Computed values

VIr3 in P6_3/mmc, no. 194 | MS-B86bl (remark: doubtful: it includes the strain energy of another functional's geometry) | heat of formation -0.6 eV per atom
NbSnTeS2Se in Cm, no. 8 | PET-OMat-S (machine-learned potential) (remark: doubtful: it includes the strain energy of another functional's geometry) | heat of formation -0.5 eV per atom
Ag3AsSe4 in Pmn2_1, no. 31 | PET-OMat-S (machine-learned potential) | heat of formation -0.1 eV per atom
Cu3AgIn4Te8 in R3m | DFT-r2SCAN | heat of formation -0.3 eV per atom